Hf3Fe5P4 in Pm was studied in DFT-r2SCAN, where its formation energy from the elements equals -0.78 eV atom⁻¹.